We ran RPBE//r²SCAN+rVV10 on the reaction O-H* + Zr(NEtMe)4 → O-Zr(NEtMe)3* + HNEtMe (first ligand exchange) on hydroxylated (0001) surface of hexagonal La2O3 with 10.0 OH groups per nm² (1.20 nm² cell) (remark: not checked against measurements) and found that its adsorption energy before reaction (negative if bound) is 1.20 eV, its reaction energy with both reactants and products at infinite separation is -0.57 eV, its ΔE_rxn from the separated reactants to the separated products, at the most favourable site found is -0.78 eV and its reaction energy from separated reactants to adsorbed products, before desorption is 1.13 eV.
When interstitial H near the interfaces of the Si(110)/SiO2/HfO2 stack (1.8 Å into the amorphous SiO2 from interface 1, the upper (110) face of Si against SiO2, bonded to 1 O at charge +1, bonded to 1 Hf + 1 Si at charge -1) is calculated with HSE06 (remark: one site in one model; the H stays a proton, with its electrons on the stack's own atoms), the net spin magnetic moment in charge state 0 is 1 Bohr magnetons, the length of the shortest bond formed by the H atom, with O, charge state 0 is 0.963 Å, the q_IAO(H), charge state 0 is 0.39 e and the largest Hirshfeld atomic magnetic moment, on Si, in charge state 0 is 0.51 Bohr magnetons.
When orthorhombic antipolar Hf0.25Zr0.75O2 (space group No. 61, Pbca) containing aluminum on 6.25% of its cation sites and charge-balancing oxygen vacancies on 1.56% of its O sites (stress-free, one quasi-random Zr23Hf7Al2O63 cell) is calculated with r²SCAN+rVV10 (remark: not checked against measurements), the shortest cell edge in the pseudocubic setting is 5.010 Å, the second-longest pseudocubic lattice parameter is 5.069 Å and the length of the longest pseudocubic cell edge is 5.219 Å.
When the point defect Sn_Zn in ordered Mg0.5Zn0.5Se (P-4m2, #115) (an ordered alloy) is calculated with DD-RSH-CAM, the d_min(Sn–Se), q = +2 is 2.54 Å, the off-center distance of the Sn dopant, charge state +2 is 0.01 Å, the d_min(Sn–Se), q = +1 is 2.68 Å, the off-center distance of the Sn dopant, charge state +1 is 0.01 Å, the d_min(Sn–Se), q = 0 is 2.82 Å and the off-center distance of the Sn dopant, charge state 0 is 0.03 Å.
When the gas-phase ion-pair formation e⁻ + TiF2(NMe2)2 → TiF2(NMe2)⁻ + NMe2⁺ (rearranged) + e⁻ is calculated with B2GP-PLYP-D3(BJ)//ωB97X-D3(BJ) (remark: not checked against measurements; a ground state's spin is unsure), the reaction threshold energy from thermochemistry at 0 K is 8.63 eV.
When the second transition state in the aqueous oxidation of the Si-Si bond of SiH(NH2)2-SiH3 (a cluster model of silicon-rich nitride) by H2O2 (3 further explicit waters, etchant at 1 mol/L, multistep oxidation; at this point: Si-O forms, Si-Si breaks, O-O breaks and H transfer) is calculated with B3LYP-D4/C-PCM, the interatomic distance r(Si-Si) for the bond to the departing group is 2.468 Å and the magnitude of the imaginary vibrational frequency is 376 cm^-1.
When the reaction SnH3* → SnH2* + H* (decomposition of an adsorbed fragment; the group's H moves to a surface Ge atom that is bonded to its site, and its Sn atom bonds to a surface Ge atom that is bonded to its site) at neighbouring atoms of two dimers in one row (Ge-SnH3 and Ge-H) on clean Ge(001)-(2×1) apart from the reaction site (2.56 nm² cell) is calculated with HSE06-D3(BJ)//r²SCAN+rVV10 (remark: not checked against measurements), the reaction energy for forming the product at the most favourable site found is -0.55 eV.
When a loss peak (mostly the O-H stretch of weakly hydrogen-bonded OH bonded to Si; the higher in wavenumber of 2 such) in the infrared difference spectrum (after less before, reacting groups only, field normal to the surface, 20 cm-1 line width) of the step O-H* + HfCp2Me2 → O-Hf(C5H5)2Me* + CH4 on α-cristobalite SiO2(101) with 4.9 single silanols per nm² (1.6 nm² cell) is calculated with r²SCAN+rVV10 (remark: such values missed their lab check in r2SCAN+rVV10; the product may have lower forms), the harmonic frequency ω is 3773 cm^-1.
We ran PBE0-D3(BJ)/SMD//B3LYP-D4 with no outer waters on the electrochemical reduction of [Sn(HPO4)(OH)3(H2O)2]⁻(aq) to [Sn(HPO4)(OH)(H2O)]⁻(aq) + 3 H2O by 2 e⁻ and 2 H⁺ (ligand, in any protonation state: phosphate) (remark: the same calculation in ωB97M-V/SMD missed its lab check; the method's mean absolute error on like measurements is 0.38 V) and found that its standard reduction potential vs. SHE is 0.39 V.
When H3PO4-induced splitting of ZrF3-OZr(OH)3 (ZrO2 model cluster) at its Zr–O bond under aqueous conditions (3 further explicit waters, etchant at 1 mol/L, a path on which the metal first binds the new group) is calculated with r²SCAN-D4/SMD//B3LYP-D4 (remark: this method missed its lab check; the change with temperature is unreliable; the metal has fewer neighbors than in many solids, so may react far more easily than its film; the metal may hold too few waters; ωB97M-V's barriers on metals are below measured ones; forms with a further bridge, which can be much lower, were left out), the log10 of the Eyring rate constant per bond (s⁻¹) at 80 °C and 1 M etchant is 6.3 and the log10 of the Eyring rate constant per bond (s⁻¹) at 160 °C and 1 M etchant is 7.6.
When PtCl2(CO) + GeH4 → PtH(GeH3)Cl2(CO) (gas phase, oxidative addition) is calculated with ωB97M-V on a saddle from the learned potential OrbMol-v2 (remark: not checked against measurements; DFT didn't confirm this saddle), the electronic energy of the transition state for step 2 of 2 on the singlet pathway relative to the separated reactants is -105.1 kJ mol⁻¹.
When the point defect Re_Si in beta-Si3N4 (P63/m, #176) (charge 0, spin 1/2, about Cs symmetry, nucleus: Si with 4 N at 1.72 to 1.73 Å, 5.28 Å from the atom with the most spin, mean of 2 alike) is calculated with PBEsol on HSE06 geometries, the spin-up minus spin-down electron count in the atom's Voronoi cell is 0.001 electrons.
When an ordered monolayer of the amine C18H39N (R-NH2 → RNH2*, R = octadecyl) on bare Cu(110) substrate (5.58 molecules per nm², 1 per cell) is calculated with rev-vdW-DF2 (remark: this kind of calculation missed its lab check; such changes were mostly too negative; a thicker slab binds a little more weakly), the work function difference (coated minus uncoated) is -2.71 eV.
When bond cleavage in HCOOH* to yield HCOO* and H* on Mo(321) with an acetylacetonate adlayer of 1.8 ligands nm⁻² (1.67 nm² cell, acac: acetylacetonate) is calculated with RPBE//rev-vdW-DF2 (remark: the layer has a lower arrangement that the search missed; any barrier to entering the layer is left out), the transition-state energy relative to the gas-phase reactant is -0.06 eV.
We ran HSE06 ΔSCF on r²SCAN geometries on a Ga atom (with a share of the trapped electrons; neighbours O at 1.86, 1.88 and 2.03 Å; nearest metal Ga at 2.39 Å; 1.89 Å from the defect) at an O vacancy (charge 0; the missing O was bonded to 3 Ga; nearest metals Ga at 1.4 Å, Ga at 1.9 Å, Ga at 2.7 Å, Zn at 3.2 Å and Ga at 3.5 Å) in amorphous Ga-Zn oxide (Ga:Zn = 2:1) (remark: not checked against measurements; a learned potential made the glass) and found that its ΔBE(Ga 2p) relative to the Ga mean in the defect-free film is -0.71 eV.
When the etch step (*NH)2(*O)Si(OH) + H2O(g) → (*NH)2Si(OH)2 + *OH (H2O breaking the Si-O back bond) on a-Si2N2O (1.7 NH2 nm⁻², 3.4 OH nm⁻², 3.4 NH nm⁻²) (at the Si that starts bonded to O at 1.62, O at 1.66, N at 1.70 and N at 1.73 Å, whose 1.66 Å bond breaks, 1.18 nm² cell) is calculated with HSE06-D3(BJ)//r²SCAN+rVV10 (remark: not checked against measurements; one patch of a glass that a learned potential made; one site of one small amorphous model; the surface is metastable, as it has a lower form), the reactant adsorption energy (negative if bound) is -0.71 eV.
When an O atom (bonded to 1 In and 2 Ga; 3.98 Å from the defect) at an O vacancy holding one H (charge +1; as H on metal; the missing O was bonded to 1 In, 1 Ga and 1 Zn; nearest metals Ga at 1.9 Å, In at 2.1 Å, Zn at 2.2 Å, Ga at 3.5 Å and Zn at 3.6 Å) in amorphous In-Ga-Zn oxide (In:Ga:Zn = 1:4:1) is calculated with r2SCAN (remark: such values missed their lab check; a learned potential made the glass), the C_Q (e²qQ/h) of ¹⁷O is 4.50 MHz and the electric field gradient asymmetry parameter is 0.51.
When rutile GeO2 (P42/mnm) doped with Zr on 2.08% of the Ge sites (7.5×10²⁰ cm⁻³) (periodic array of neutral dopants, at the undoped r2SCAN lattice, no spin-orbit coupling) is calculated with r2SCAN (remark: not checked against measurements), the first moment of the second-lowest Zr d-derived conduction-band level, measured from the VBM is 5.08 eV, the lower edge of the second-lowest Zr d resonance in the conduction band relative to the valence band maximum is 4.93 eV, the upper edge of the second-lowest Zr d resonance in the conduction band relative to the VBM is 5.14 eV, the percent occupancy of the second-lowest Zr d resonant level in the conduction band is 0.0 % and the share on Zr of the second-lowest Zr d level in the conduction band is 49 %.
When the substitutional-interstitial Cu-O pair (Cu on the Ru site) in Ru (P63/mmc, #194) (96-site supercell, 2.83 Å apart, sharing 3 host neighbours, O beside 4 Ru) is calculated with r2SCAN (remark: not checked against measurements; the interaction reaches far, so further shells and periodic images may matter; may not be converged with the k-mesh), the binding energy Eb (positive values indicate an attractive interaction) is 0.020 eV.
We ran RPBE//r²SCAN+rVV10 on the etch step (*Si)3Si(OH) + HBr(g) → (*Si)3SiBr + H2O(g) (HBr replacing OH) on slab of Si(111) in which every first-layer atom is bonded to one OH (1.15 nm² cell) (remark: not checked against measurements; a proton is already shared or passed in the adsorbed state) and found that its reactant adsorption energy (negative if bound) is -0.06 eV.
When the reaction C2H5* → CH3CH* + H* on Si-terminated HfSi(210) (axes b < c < a) is calculated with RPBE//rev-vdW-DF2 (remark: not checked against measurements), the reaction energy with each species adsorbed separately is -0.05 eV.
When a Cl atom (in Cl3Hf; bonded to Hf; accepting an H bond from O) of reacted HfCl4 (split into Cl3Hf (on O and Y) and Cl (on Y)) on hydroxyl-terminated bixbyite Y2O3(111) with 3.1 bridging OH groups per square nanometer (coverage 0.52 per nm²) is calculated with r²SCAN on r²SCAN+rVV10 geometries (remark: other products may be lower), the Cl Bader charge (ground state) is -0.73 e, the net Bader charge of the core-ionized chlorine atom, core-hole charge included is 0.04 e and the gain in QTAIM electron population of the adsorbate due to the core hole (exaggerates the charge transfer) is 0.23.
When Y on Hf's site next to Y on Hf's site in HfO2 (Pca21) (charge -1, spin 1/2, about C1 symmetry, nucleus: Hf with 7 O at 2.03 to 2.28 Å, 4.51 Å from the atom with the most spin) is calculated with r²SCAN on HSE06 geometries (remark: this charge is never the stable one; the electron may be partly the host's own; the isotropic part lacks core polarization), the ¹⁷⁷Hf isotropic hyperfine parameter a_iso is 1.47 MHz and the ¹⁷⁷Hf dipolar HFC A_dip (A∥ = A_iso + 2A_dip) is 2.21 MHz.
We ran r²SCAN+rVV10 on an antiparallel bilayer of GaSe-type AlSe sliding from AbbA BaaB to AbbA CbbC stacking (sites lettered from the bottom, anions in capitals) (remark: not checked against measurements) and found that its interlayer binding energy (in AbbA BaaB stacking) is 14.13 meV/Å², its sliding barrier height leaving AbbA BaaB stacking is 13.16 meV per unit cell, its sliding barrier per area (out of AbbA BaaB stacking) is 1.086 meV/Å², its interlayer sliding barrier from the AbbA CbbC stacking is 10.44 meV per unit cell and its peak interlayer shear stress (out of AbbA BaaB stacking) is 241 MPa.